LAK run on Cr3Si-type Mo₃Si finished: DOS near EF (about ±0.2 eV) = 0.447 states/eV per atom
LDA run on intermetallic PtCuAl₄ (P4/mmm, no. 123) finished: DOS near EF (about ±0.2 eV) = 0.363 states/eV per atom